Simulation summary

Formula; Space group; System; Method; Electron affinity [eV]
HgGeSe; Pmn21; (110)-oriented surface, 16.6-Å-thick slab; LDA; 4.72